First-principles data

Sc$_3$RuAl$_3$Ge$_2$ [P$\bar{6}$2m] / r2SCAN / quadrupole coupling size (Ru) 13.5 MHz / highest NQR line (Ru) 4.06 MHz / field gradient Vzz (Al) -3.17 ×10²¹ V/m² / field gradient's asymmetry (Al) 0.52 / quadrupole coupling size (Al) 11.3 MHz / highest NQR line (Al) 3.22 MHz
SrAu$_2$Zn [Pnma] / r2SCAN / quadrupole coupling size (Zn) 15.6 MHz / highest NQR line (Zn) 4.67 MHz
Sr$_3$La [P6$_3$/mmc] / r2SCAN / quadrupole coupling size (La) 10.2 MHz / highest NQR line (La) 2.19 MHz
Mn$_2$Rh$_9$Cu [P4/mmm] / r2SCAN / quadrupole coupling size (Cu) 0.482 MHz / highest NQR line (Cu) 0.245 MHz
CeBiPuO$_2$ [I4mm] / r2SCAN / quadrupole coupling size (O) 0.312 MHz / highest NQR line (O) 0.094 MHz
LiCaPO$_4$ [P31c] / r2SCAN / quadrupole coupling size (Ca) 2.44 MHz / highest NQR line (Ca) 0.499 MHz
CsKWS$_4$ [P2$_1$/m] / r2SCAN+rVV10 / quadrupole coupling size (K) 1.91 MHz / highest NQR line (K) 1.09 MHz / field gradient Vzz (W) -2.46 ×10²¹ V/m² / field gradient's asymmetry (W) 0.51
VMoGaC [P$\bar{3}$m1] / r2SCAN / quadrupole coupling size (Mo) 1.32 MHz / highest NQR line (Mo) 0.395 MHz / field gradient Vzz (Ga) -13.0 ×10²¹ V/m² / field gradient's asymmetry (Ga) 0.00 / quadrupole coupling size (Ga) 53.7 MHz / highest NQR line (Ga) 26.8 MHz
Mg(VO)2(PO4)2 [C2/m] / r2SCAN+U / quadrupole coupling size (V) 13.9 MHz / highest NQR line (V) 2.98 MHz / field gradient Vzz (P) 1.93 ×10²¹ V/m² / field gradient's asymmetry (P) 0.30
CaBi2S2F4 [I4/mmm] / r2SCAN / quadrupole coupling size (Bi) 63.2 MHz / highest NQR line (Bi) 10.5 MHz / field gradient Vzz (S) -2.42 ×10²¹ V/m² / field gradient's asymmetry (S) 0.00 / quadrupole coupling size (S) 4.07 MHz / highest NQR line (S) 2.03 MHz
Mg$_4$Pt$_7$Ga$_6$ [Im$\bar{3}$m] / r2SCAN / quadrupole coupling size (Ga) 18.9 MHz / highest NQR line (Ga) 9.43 MHz
NaNi$_2$(SeO$_4$)$_2$(OH)·H$_2$O [Cm] / r2SCAN+U / quadrupole coupling size (Ni) 22.4 MHz / highest NQR line (Ni) 12.1 MHz
LaMo$_2$B$_6$ [Immm] / r2SCAN / quadrupole coupling size (Mo) 4.59 MHz / highest NQR line (Mo) 1.32 MHz
LaGa$_2$ [P6/mmm] / r2SCAN / quadrupole coupling size (Ga) 0.867 MHz / highest NQR line (Ga) 0.434 MHz
NaAgAl2S4 [I-42m] / r2SCAN / quadrupole coupling size (S) 15.8 MHz / highest NQR line (S) 8.14 MHz
ZrTiGa$_6$ [P4/mmm] / r2SCAN / quadrupole coupling size (Ti) 2.61 MHz / highest NQR line (Ti) 0.558 MHz
NaScIn$_2$F$_6$ [R3m] / r2SCAN / quadrupole coupling size (Sc) 2.84 MHz / highest NQR line (Sc) 0.609 MHz
LiSH·H$_2$O [C2/m] / r2SCAN+rVV10 / quadrupole coupling size (O) 7.11 MHz / highest NQR line (O) 1.91 MHz / field gradient Vzz (S) 16.0 ×10²¹ V/m² / field gradient's asymmetry (S) 0.06 / quadrupole coupling size (S) 26.9 MHz / highest NQR line (S) 13.5 MHz
KAsClF$_3$ [P$\bar{1}$] / r2SCAN / quadrupole coupling size (As) 177 MHz / highest NQR line (As) 88.9 MHz / field gradient Vzz (Cl) -3.99 ×10²¹ V/m² / field gradient's asymmetry (Cl) 0.22 / quadrupole coupling size (Cl) 7.88 MHz / highest NQR line (Cl) 3.97 MHz
Ca$_3$PdSn$_3$Bi$_2$ [P$\bar{6}$2m] / r2SCAN+rVV10 / quadrupole coupling size (Pd) 23.3 MHz / highest NQR line (Pd) 6.98 MHz / field gradient Vzz (Sn) -15.7 ×10²¹ V/m² / field gradient's asymmetry (Sn) 0.47 / field gradient Vzz (Bi) -68.6 ×10²¹ V/m² / field gradient's asymmetry (Bi) 0.00
HfTa$_4$Nb$_3$ [P4/mmm] / r2SCAN / quadrupole coupling size (Ta) 387 MHz / highest NQR line (Ta) 81.6 MHz
Ca$_2$MnP$_2$ [Ibam] / r2SCAN / quadrupole coupling size (Mn) 14.9 MHz / highest NQR line (Mn) 4.13 MHz / field gradient Vzz (P) -0.94 ×10²¹ V/m² / field gradient's asymmetry (P) 0.01
SrGa$_2$GeO$_6$ [C2/c] / r2SCAN / quadrupole coupling size (Ga) 36.3 MHz / highest NQR line (Ga) 20.0 MHz / field gradient Vzz (Ge) 3.44 ×10²¹ V/m² / field gradient's asymmetry (Ge) 0.68 / quadrupole coupling size (Ge) 16.3 MHz / highest NQR line (Ge) 2.62 MHz
KLi$_2$SbS$_4$ [I$\bar{4}$2m] / r2SCAN / quadrupole coupling size (Li) 0.152 MHz / highest NQR line (Li) 0.076 MHz / field gradient Vzz (Sb) -0.84 ×10²¹ V/m² / field gradient's asymmetry (Sb) 0.00 / quadrupole coupling size (Sb) 11.0 MHz / highest NQR line (Sb) 3.30 MHz